DFT results

LDA predicts that monoclinic C6H14Te5 in C2 (at 3 GPa) (remark: doubtful) has a mh* (harmonic average over directions) of 2.093 mₑ.